{"compound": "TiO2(101) (anatase, initially bare) after HCl adsorption to a surface coverage of 2.6 per square nanometer", "system": "in-plane supercell area: 1.16 nm2", "method": "HSE06//r²SCAN+rVV10", "ΔE_vac vs. the unmodified surface (referenced to the potential deep in the slab) [eV]": 0.63}
{"compound": "silicon (111) surface, initially bare with a (2×2) adatom and rest-atom structure, with 11.7 × 10¹⁴ H atoms/cm² adsorbed", "system": "in-plane supercell area: 1.53 nm2", "method": "r²SCAN+rVV10", "remark": "a rebuilt layer, which a real surface needn't reach; this method missed its lab check on level shifts", "ΔE_vac vs. the unmodified surface (referenced to the potential deep in the slab) [eV]": -0.25}
{"compound": "initially bare β-Si3N4(10-10), after adsorbing 6.0 Cl per nm²", "system": "1.32 nm² cell", "method": "RPBE//r²SCAN+rVV10", "remark": "a rebuilt layer, which a real surface needn't reach", "ΔE_vac vs. the unmodified surface (referenced to the potential deep in the slab) [eV]": 0.13}
{"compound": "monoclinic HfO2(-111) bearing 2.3 terminal and 2.3 bridging OH groups per nm², after uptake of 1.5 HF per nm²", "system": "in-plane supercell area: 1.31 nm2", "method": "rev-vdW-DF2//r²SCAN+rVV10", "ΔE_vac vs. the unmodified surface (referenced to the potential deep in the slab) [eV]": -0.29}
{"compound": "hydroxyl-terminated bixbyite In2O3(111) (3.4 bridging OH nm⁻²) with an additional 3.4 HF nm⁻² adsorbed", "system": "in-plane supercell area: 1.78 nm2", "method": "rev-vdW-DF2//r²SCAN+rVV10", "remark": "a rebuilt layer, which a real surface needn't reach", "ΔE_vac vs. the unmodified surface (referenced to the potential deep in the slab) [eV]": 1.50}
{"compound": "fluorinated ZnO(0001) (wurtzite, starting from 5.6 bridging F/nm², 5.5 O/nm² removed, 2 F added per removed O)", "system": "in-plane supercell area: 1.08 nm2", "method": "HSE06//r²SCAN+rVV10", "remark": "the polar slab has an unscreened field", "ΔE_vac vs. the unmodified surface (referenced to the potential deep in the slab) [eV]": 1.13}
{"compound": "4H-SiC(0001), with one H on each top Si atom, after replacing 3.1 H per nm² by F", "system": "in-plane supercell area: 0.98 nm2", "method": "r²SCAN+rVV10", "remark": "on the hexagonally stacked one of this polytype's two terraces; this method missed its lab check on level shifts", "ΔE_vac vs. the unmodified surface (referenced to the potential deep in the slab) [eV]": 0.55}
{"compound": "α-quartz SiO2(0001) with 9.7 geminal silanols per nm², following F-for-OH substitution at 6.3 per nm²", "system": "in-plane supercell area: 1.44 nm2", "method": "HSE06//r²SCAN+rVV10", "ΔE_vac vs. the unmodified surface (referenced to the potential deep in the slab) [eV]": 0.51}
{"compound": "hydroxylated monoclinic ZrO2(-111), with 4.5 bridging OH per nm², after replacing 4.5 OH per nm² by Br", "system": "1.33 nm² cell", "method": "RPBE//r²SCAN+rVV10", "ΔE_vac vs. the unmodified surface (referenced to the potential deep in the slab) [eV]": 1.61}
{"compound": "initially bare Si0.5Ge0.5(100), with buckled dimers (p(2×2)), after adsorbing 1.6 F per nm²", "system": "in-plane supercell area: 1.23 nm2", "method": "HSE06//r²SCAN+rVV10", "remark": "one random arrangement of the alloy; r2SCAN+rVV10 missed its lab check on level shifts", "ΔE_vac vs. the unmodified surface (referenced to the potential deep in the slab) [eV]": 0.38}
{"compound": "initially bare α-Al2O3(0001), after adsorbing 7.3 HCl per nm²", "system": "1.37 nm² cell", "method": "r²SCAN+rVV10", "remark": "a rebuilt layer, which a real surface needn't reach", "ΔE_vac vs. the unmodified surface (referenced to the potential deep in the slab) [eV]": 2.50}
{"compound": "1L MoS2, adsorbed hydrogen at an areal density of 8.6 atoms/nm²", "system": "in-plane supercell area: 1.40 nm2", "method": "HSE06//r²SCAN+rVV10", "remark": "a rebuilt layer, which a real surface needn't reach", "ΔE_vac vs. the unmodified surface (referenced to the potential deep in the slab) [eV]": -0.39}
{"compound": "a rearranged form of bare β-Ga2O3(010), after adsorbing 15.3 HF per nm²", "system": "1.37 nm² cell", "method": "rev-vdW-DF2//r²SCAN+rVV10", "remark": "a rebuilt layer, which a real surface needn't reach", "ΔE_vac vs. the unmodified surface (referenced to the potential deep in the slab) [eV]": -0.41}
{"compound": "H-covered InP(110) at a coverage of 1.4 H atoms/nm², starting from the clean surface", "system": "in-plane supercell area: 1.47 nm2", "method": "r²SCAN+rVV10", "remark": "this method missed its lab check on level shifts", "ΔE_vac vs. the unmodified surface (referenced to the potential deep in the slab) [eV]": -0.26}
{"compound": "restructured, hydroxylated h-La2O3(0001) surface bearing OH, after OH-to-Cl exchange at 7.5 sites per nm²", "system": "in-plane supercell area: 1.20 nm2", "method": "RPBE//r²SCAN+rVV10", "remark": "a rebuilt layer, which a real surface needn't reach", "ΔE_vac vs. the unmodified surface (referenced to the potential deep in the slab) [eV]": 3.02}
{"compound": "initially bare amorphous InGaZnO4, after replacing 0.9 O per nm² by 2 Br each", "system": "1.16 nm² cell", "method": "HSE06//r²SCAN+rVV10", "remark": "one patch of a glass that a learned potential made", "ΔE_vac vs. the unmodified surface (referenced to the potential deep in the slab) [eV]": 0.13}
{"compound": "F-substituted α-MoO3(010) (initially bare, 1.5 O replaced per nm², 2 F per replaced O)", "system": "in-plane supercell area: 1.29 nm2", "method": "HSE06//r²SCAN+rVV10", "remark": "the slab may be too thin", "ΔE_vac vs. the unmodified surface (referenced to the potential deep in the slab) [eV]": -0.08}
{"compound": "hydroxylated rutile SnO2(110), with 4.7 terminal OH and 4.7 bridging OH per nm², after replacing 0.8 OH per nm² by Cl", "system": "in-plane supercell area: 1.29 nm2", "method": "r²SCAN+rVV10", "remark": "sensitive to the slab's thickness", "ΔE_vac vs. the unmodified surface (referenced to the potential deep in the slab) [eV]": 0.19}
{"compound": "GaN(0001) having three Ga–OH and one Ga–H2O per four top-layer Ga atoms, with 5.7 Ga–OH per nm² then converted to Ga–Cl", "system": "in-plane supercell area: 1.05 nm2", "method": "rev-vdW-DF2//r²SCAN+rVV10", "remark": "a rebuilt layer, which a real surface needn't reach; the polar slab has an unscreened field; the starting surface has a lower form", "ΔE_vac vs. the unmodified surface (referenced to the potential deep in the slab) [eV]": 0.81}
{"compound": "initially bare Ge(100), with buckled dimers (p(2×2)), after adsorbing 3.1 O per nm²", "system": "1.28 nm² cell", "method": "r²SCAN+rVV10", "remark": "a rebuilt layer, which a real surface needn't reach; this method missed its lab check on level shifts", "ΔE_vac vs. the unmodified surface (referenced to the potential deep in the slab) [eV]": 0.09}
{"compound": "initially bare (100)-oriented MgO after a surface uptake of 11.4 × 10¹⁴ HBr/cm²", "system": "in-plane supercell area: 1.41 nm2", "method": "HSE06//r²SCAN+rVV10", "remark": "a rebuilt layer, which a real surface needn't reach", "ΔE_vac vs. the unmodified surface (referenced to the potential deep in the slab) [eV]": 2.60}